DFT results

rVV10 run on SrPtGe3 in I4mm, (100) surface, 6.7 Å film (remark: doubtful) finished: density of electronic states g(E) within roughly 0.2 eV on either side of the Fermi level = 0.471 states/eV per atom
N12 run on ordered W0.5Mo0.5(1 0 0) slab in P4/nmm, 4.4 Å film finished: work function = 4.20 eV